{"compound": "pair of neutral Ar and Cd atoms in vacuum", "system": "lowest-energy electronic solution found, vs. two non-interacting atoms", "method": "scalar-relativistic r²SCAN", "remark": "not checked against measurements", "interaction energy (0.7 Å apart) [eV]": 544.3, "interaction energy (0.8 Å apart) [eV]": 325.8, "interaction energy (0.9 Å apart) [eV]": 203.0, "interaction energy (1 Å apart) [eV]": 132.0, "interaction energy (1.1 Å apart) [eV]": 88.74, "interaction energy (1.2 Å apart) [eV]": 60.77}
{"compound": "normal Si–Si bond in the vicinity of the Si0.75Ge0.25(001)/SiO2 interface (Si0.75Ge0.25 at the in-plane lattice constant of Si)", "system": "1.6 Å into the Si0.75Ge0.25 from interface 1, total charge 0, reaction: among the atoms of Si-Si + H2O, a step that breaks Si-Si and O-H and forms Si-O, Si-H and Si-O", "method": "DFT-HSE06", "remark": "one path at one site in one model; not checked against measurements", "reaction energy (final less initial state) [eV]": 0.31}